| compound | system | functional | remark | result |
|---|---|---|---|---|
| (0001) surface of β-Si3N4 with 6.0 OH and 6.0 NH groups per square nanometre | reaction O-H* + Ru(cymene)(chd) → O-Ru(chd)(cymene·H)* (Ru(cymene)(chd) = (1,3-cyclohexadiene)(p-cymene)ruthenium), 10 Pa gas pressure, 1.50 nm² cell | transition-state theory on HSE06-D3(BJ)//r2SCAN+rVV10 | r2SCAN+rVV10 missed its lab check on sticking probabilities; a lower path may exist; the product can fall back, so it assumes a further step that takes 1 s; the saddle may be that of another motion; the slab has a lower form; with estimated vibrations | log10 of the net rate per site in s⁻¹ at 150 °C, for this reaction in the absence of competing ones -17.7; log10 of the net rate per site in s⁻¹ at 250 °C, for this reaction in the absence of competing ones -17.4; log10 of the net rate per site in s⁻¹ at 350 °C, for this reaction in the absence of competing ones -17.3; log10 of the net rate per site in s⁻¹ at 450 °C, for this reaction in the absence of competing ones -17.1 |
| (2×1) oxygen-covered Mo(110) surface (½ ML in threefold sites) | reaction Hf(NMe2)4 → Hf(NMe2)3* + NMe2* (Hf(NMe2)4 = tetrakis(dimethylamido)hafnium), 10 Pa gas pressure, 1.12 nm² cell | transition-state theory on optB88-vdW//r2SCAN+rVV10 | r2SCAN+rVV10 missed its lab check on sticking probabilities; from a constrained structure, not a true saddle; the adsorbed molecule has a nearly broken bond; with estimated vibrations | log10 of the net rate per site in s⁻¹ at 150 °C, for this reaction in the absence of competing ones -25.1; log10 of the net rate per site in s⁻¹ at 250 °C, for this reaction in the absence of competing ones -17.9; log10 of the net rate per site in s⁻¹ at 350 °C, for this reaction in the absence of competing ones -13.0; log10 of the net rate per site in s⁻¹ at 450 °C, for this reaction in the absence of competing ones -9.6 |
| clean ruthenium (0001) surface | reaction Hf(NMe2)4 → Hf(NMe2)3* + NMe2* (Hf(NMe2)4 = tetrakis(dimethylamido)hafnium) at a full inhibitor layer of pivalic acid (bound by tBuCOOH → C5H9O2* + ½ H2; 3.8 per nm²), 10 Pa gas pressure, 1.57 nm² cell | transition-state theory on rev-vdW-DF2//r2SCAN+rVV10 | not checked against measurements; from a constrained structure, not a true saddle; the final products' energy is unknown; with estimated vibrations | log10 of the net rate per site in s⁻¹ at 150 °C, for this reaction in the absence of competing ones -66.0; log10 of the net rate per site in s⁻¹ at 250 °C, for this reaction in the absence of competing ones -54.7; log10 of the net rate per site in s⁻¹ at 350 °C, for this reaction in the absence of competing ones -47.0 |
| Si(100)-(2×1), with one H on each dimer atom | reaction Si-H* + TiBr4 → Si-TiBr3* + HBr, 1.18 nm² cell, gas at 10 Pa | transition-state theory on r2SCAN+rVV10 | this method missed its lab check on sticking probabilities; with estimated vibrations | log10 of the net rate per site in s⁻¹ at 150 °C, for this reaction in the absence of competing ones -16.0; log10 of the net rate per site in s⁻¹ at 250 °C, for this reaction in the absence of competing ones -13.1; log10 of the net rate per site in s⁻¹ at 350 °C, for this reaction in the absence of competing ones -11.1; log10 of the net rate per site in s⁻¹ at 450 °C, for this reaction in the absence of competing ones -9.6 |
| amorphous Al2O3 with 7.2 OH per 100 Å² of surface | reaction O-H* + HfCl4 → O-HfCl3* + HCl at a full inhibitor layer of (dimethylamino)trimethylsilane (bound by SiMe3(NMe2) + H* → SiC3H9* + C2H7N; 2.7 per nm²), 10 Pa gas pressure, 1.11 nm² cell | transition-state theory on r2SCAN+rVV10 | not checked against measurements; one patch of a glass that a learned potential made; the slab has a lower form; with estimated vibrations | log10 of the net rate per site in s⁻¹ at 150 °C, for this reaction in the absence of competing ones -0.8; log10 of the net rate per site in s⁻¹ at 250 °C, for this reaction in the absence of competing ones -0.9; log10 of the net rate per site in s⁻¹ at 350 °C, for this reaction in the absence of competing ones -1.0 |
| amorphous SiO2 with 4.1 OH per 100 Å² of surface | reaction [C2H3O2]* + Ru(acac)2(CO)2 → [C2H3O2]Ru(acac)2(CO)* + CO (Ru(acac)2(CO)2 = bis(acetylacetonato)dicarbonylruthenium) at a full inhibitor layer of acetic acid (bound by AcOH + OH* → C2H3O2* + H2O; 3.4 per nm²), 10 Pa gas pressure, 1.45 nm² cell | transition-state theory on ωB97M-V//r2SCAN+rVV10 | not checked against measurements; an unconfirmed saddle; crowded by its periodic images; one patch of a glass that a learned potential made; the separated products may be too high; the slab has a lower form; with estimated vibrations | log10 of the net rate per site in s⁻¹ at 150 °C, for this reaction in the absence of competing ones -15.2; log10 of the net rate per site in s⁻¹ at 250 °C, for this reaction in the absence of competing ones -13.1; log10 of the net rate per site in s⁻¹ at 350 °C, for this reaction in the absence of competing ones -11.7 |
| clean platinum (111) surface | reaction BuSH → SBu* + H* (by S-H scission; BuSH = butanethiol), 10 Pa gas pressure, 1.07 nm² cell | transition-state theory on rev-vdW-DF2//r2SCAN+rVV10 | this method missed its lab check on sticking probabilities; its electronic state is in doubt | log10 of the net rate per site in s⁻¹ at 150 °C, for this reaction in the absence of competing ones 4.4; log10 of the net rate per site in s⁻¹ at 250 °C, for this reaction in the absence of competing ones 4.4; log10 of the net rate per site in s⁻¹ at 350 °C, for this reaction in the absence of competing ones 4.3; log10 of the net rate per site in s⁻¹ at 450 °C, for this reaction in the absence of competing ones 4.3 |
| bare W(110) | reaction [C4H7O]* + Hf(NEtMe)4 → NEtMe* + [C4H7O]Hf(NEtMe)3* (Hf(NEtMe)4 = tetrakis(ethylmethylamido)hafnium) at a full inhibitor layer of butanal (bound by butanal → C4H7O* + ½ H2; 4.0 per nm²), 1.48 nm² cell, gas at 10 Pa | transition-state theory on rev-vdW-DF2//r2SCAN+rVV10 | not checked against measurements; from a constrained structure, not a true saddle; the final products' energy is unknown; the top may be a constrained point on the way into the layer; with estimated vibrations | log10 of the net rate per site in s⁻¹ at 150 °C, for this reaction in the absence of competing ones -48.6; log10 of the net rate per site in s⁻¹ at 250 °C, for this reaction in the absence of competing ones -40.8; log10 of the net rate per site in s⁻¹ at 350 °C, for this reaction in the absence of competing ones -35.3 |
| wurtzite CoO(0001) with 5.7 bridging OH per nm² (a model of cobalt's native oxide) | reaction Ru(EtCp)2 → Ru(EtCp)* + EtCp* (Ru(EtCp)2 = bis(ethylcyclopentadienyl)ruthenium), 1.40 nm² cell, gas at 10 Pa | transition-state theory on optB88-vdW//r2SCAN+rVV10 | r2SCAN+rVV10 missed its lab check on sticking probabilities; a lower path may exist; the product can fall back, so it assumes a further step that takes 1 s; the saddle covers only part of the step; this method nearly closes the oxide's gap; with estimated vibrations | log10 of the net rate per site in s⁻¹ at 150 °C, for this reaction in the absence of competing ones -19.9; log10 of the net rate per site in s⁻¹ at 250 °C, for this reaction in the absence of competing ones -18.8; log10 of the net rate per site in s⁻¹ at 350 °C, for this reaction in the absence of competing ones -18.0; log10 of the net rate per site in s⁻¹ at 450 °C, for this reaction in the absence of competing ones -17.5 |
| clean copper (111) surface | reaction [C8H20NSi]* + HfCp(NMe2)3 → NMe2* + [C8H20NSi]Hf(C5H5)(NMe2)2* (HfCp(NMe2)3 = (cyclopentadienyl)tris(dimethylamido)hafnium) at a full inhibitor layer of butyl(dimethylamino)dimethylsilane (bound by SiMe2(nBu)(NMe2) → SiC8H20N* + ½ H2; 1.3 per nm²), 10 Pa gas pressure, 1.48 nm² cell | transition-state theory on r2SCAN+rVV10 | not checked against measurements; a structure isn't fully relaxed; from a constrained structure, not a true saddle; the final products' energy is unknown; with estimated vibrations | log10 of the net rate per site in s⁻¹ at 150 °C, for this reaction in the absence of competing ones -24.8; log10 of the net rate per site in s⁻¹ at 250 °C, for this reaction in the absence of competing ones -20.6; log10 of the net rate per site in s⁻¹ at 350 °C, for this reaction in the absence of competing ones -17.7 |
| bare TiN(100) | reaction MoF6 → MoF6* (between the inhibitors) at a full inhibitor layer of bis(dimethylamino)dimethylsilane (bound by SiMe2(NMe2)2 → SiC4H12N* + C2H6N*; 1.1 per nm²), less one molecule per cell,, 1.78 nm² cell, gas at 10 Pa | transition-state theory on r2SCAN+rVV10 | not checked against measurements; a lower path may exist; from a constrained structure, not a true saddle; the top may be a constrained point on the way into the layer; with estimated vibrations | log10 of the net rate per site in s⁻¹ at 250 °C, for this reaction in the absence of competing ones -25.7; log10 of the net rate per site in s⁻¹ at 400 °C, for this reaction in the absence of competing ones -16.7; log10 of the net rate per site in s⁻¹ at 550 °C, for this reaction in the absence of competing ones -11.0 |
| amorphous WO3 with an OH density of 4.1 nm⁻², as a model of native W oxide | reaction RuO4 → RuO4 (which only trades O with the surface, and is left with no bond to it), 10 Pa gas pressure, 1.46 nm² cell | transition-state theory on optB88-vdW//r2SCAN+rVV10 | r2SCAN+rVV10 missed its lab check on sticking probabilities; a product has no bond to the surface, and might desorb; one patch of a glass that a learned potential made; the product can fall back, so it assumes a further step that takes 1 s; the saddle covers only part of the step; the saddle may be that of another motion | log10 of the net rate per site in s⁻¹ at 150 °C, for this reaction in the absence of competing ones -6.7; log10 of the net rate per site in s⁻¹ at 250 °C, for this reaction in the absence of competing ones -7.0; log10 of the net rate per site in s⁻¹ at 350 °C, for this reaction in the absence of competing ones -7.8; log10 of the net rate per site in s⁻¹ at 450 °C, for this reaction in the absence of competing ones -8.3 |
| hydroxylated monoclinic ZrO2(-111), with 4.5 bridging OH per nm² | reaction RuCpEt(CO)2 → Ru(C5H5)(CO)2* + Et* (RuCpEt(CO)2 = dicarbonyl(cyclopentadienyl)(ethyl)ruthenium), 1.33 nm² cell, gas at 10 Pa | transition-state theory on optB88-vdW//r2SCAN+rVV10 | r2SCAN+rVV10 missed its lab check on sticking probabilities; a higher saddle may lie on the way; a lower path may exist; the product can fall back, so it assumes a further step that takes 1 s; the saddle covers only part of the step; with estimated vibrations | log10 of the net rate per site in s⁻¹ at 150 °C, for this reaction in the absence of competing ones -16.6; log10 of the net rate per site in s⁻¹ at 250 °C, for this reaction in the absence of competing ones -16.2; log10 of the net rate per site in s⁻¹ at 350 °C, for this reaction in the absence of competing ones -15.9; log10 of the net rate per site in s⁻¹ at 450 °C, for this reaction in the absence of competing ones -15.6 |
| bare TiSi2 (C54) (001) | reaction Si-[C3H9Si]* + Hf(NMe2)4 → Si-Hf(NMe2)3* + [C3H9Si]NMe2* (Hf(NMe2)4 = tetrakis(dimethylamido)hafnium) at a full inhibitor layer of (dimethylamino)trimethylsilane (bound by SiMe3(NMe2) → SiC3H9* + C2H6N*; 1.3 per nm²), 10 Pa gas pressure, 1.57 nm² cell | transition-state theory on r2SCAN+rVV10 | not checked against measurements; other bonds change too; the slab has a lower form; with estimated vibrations | log10 of the net rate per site in s⁻¹ at 150 °C, for this reaction in the absence of competing ones -22.3; log10 of the net rate per site in s⁻¹ at 250 °C, for this reaction in the absence of competing ones -19.4; log10 of the net rate per site in s⁻¹ at 350 °C, for this reaction in the absence of competing ones -17.4 |
| H-passivated Ge(100)-2×1 with each dimer atom bonded to one H | reaction Ge-H* + Ge2H6 → Ge-GeH2(GeH3)* + H2, 10 Pa gas pressure, 1.28 nm² cell | transition-state theory on r2SCAN+rVV10 | this method missed its lab check on sticking probabilities; a lower path may exist | log10 of the net rate per site in s⁻¹ at 150 °C, for this reaction in the absence of competing ones -16.5; log10 of the net rate per site in s⁻¹ at 250 °C, for this reaction in the absence of competing ones -13.2; log10 of the net rate per site in s⁻¹ at 350 °C, for this reaction in the absence of competing ones -11.0; log10 of the net rate per site in s⁻¹ at 450 °C, for this reaction in the absence of competing ones -9.4 |
| bare Co(0001) | reaction Ru(tmm)(CO)3 → Ru(tmm)(CO)2* + CO* (Ru(tmm)(CO)3 = tricarbonyl(trimethylenemethane)ruthenium) at a full inhibitor layer of ethanol (bound by EtOH → C2H5O* + ½ H2; 5.4 per nm²), 1.47 nm² cell, gas at 10 Pa | transition-state theory on rev-vdW-DF2//r2SCAN+rVV10 | not checked against measurements; a spectator ligand has slipped on or left its metal; from a constrained structure, not a true saddle; the inhibitors move aside, over an unknown barrier; the product can fall back, so it assumes a further step that takes 1 s; the top may be a constrained point on the way into the layer; with estimated vibrations | log10 of the net rate per site in s⁻¹ at 150 °C, for this reaction in the absence of competing ones -18.9; log10 of the net rate per site in s⁻¹ at 250 °C, for this reaction in the absence of competing ones -17.1; log10 of the net rate per site in s⁻¹ at 350 °C, for this reaction in the absence of competing ones -16.8 |
| amorphous HfO2 with 6.7 OH per 100 Å² of surface | reaction O-H* + HfCp(NMe2)3 → O-Hf(C5H5)(NMe2)2* + HNMe2 (HfCp(NMe2)3 = (cyclopentadienyl)tris(dimethylamido)hafnium) at a full inhibitor layer of CF3COOH (bound by CF3COOH + OH* → C2O2F3* + H2O; 4.2 per nm²), 10 Pa gas pressure, 1.19 nm² cell | transition-state theory on optB88-vdW//r2SCAN+rVV10 | not checked against measurements; a surface atom is drawn up, over an unknown barrier; an unconfirmed saddle; one patch of a glass that a learned potential made; with estimated vibrations | log10 of the net rate per site in s⁻¹ at 150 °C, for this reaction in the absence of competing ones -12.1; log10 of the net rate per site in s⁻¹ at 250 °C, for this reaction in the absence of competing ones -10.7; log10 of the net rate per site in s⁻¹ at 350 °C, for this reaction in the absence of competing ones -9.7 |
| Cu2O(100) with a bridging OH density of 5.6 nm⁻², as a model of the native oxide on Cu | reaction [C4H9S]* + Ru(EtCp)2 → EtCp* + [C4H9S]Ru(EtCp) (Ru(EtCp)2 = bis(ethylcyclopentadienyl)ruthenium) at a full inhibitor layer of butanethiol (bound by BuSH + OH* → C4H9S* + H2O; 5.6 per nm²), less one molecule per cell,, 10 Pa gas pressure, 1.43 nm² cell | transition-state theory on HSE06-D3(BJ)//r2SCAN+rVV10 | not checked against measurements; a structure isn't fully relaxed; a surface atom is drawn up, over an unknown barrier; from a constrained structure, not a true saddle; the final products' energy is unknown; with estimated vibrations | log10 of the net rate per site in s⁻¹ at 150 °C, for this reaction in the absence of competing ones -53.4; log10 of the net rate per site in s⁻¹ at 250 °C, for this reaction in the absence of competing ones -43.3; log10 of the net rate per site in s⁻¹ at 350 °C, for this reaction in the absence of competing ones -36.3 |
| amorphous TiO2 with 4.1 OH per 100 Å² of surface | reaction Ru(tmm)(CO)3 → Ru(tmm)(CO)2* + CO (Ru(tmm)(CO)3 = tricarbonyl(trimethylenemethane)ruthenium) at a full inhibitor layer of pyridine (bound by pyridine + H* → C5H6N*; 1.4 per nm²), 10 Pa gas pressure, 1.46 nm² cell | transition-state theory on HSE06-D3(BJ)//r2SCAN+rVV10 | not checked against measurements; an unconfirmed saddle; one patch of a glass that a learned potential made; the reference layer relaxed to a lower form; the separated products may be too high; with estimated vibrations | log10 of the net rate per site in s⁻¹ at 150 °C, for this reaction in the absence of competing ones -12.5; log10 of the net rate per site in s⁻¹ at 250 °C, for this reaction in the absence of competing ones -10.3; log10 of the net rate per site in s⁻¹ at 350 °C, for this reaction in the absence of competing ones -8.7 |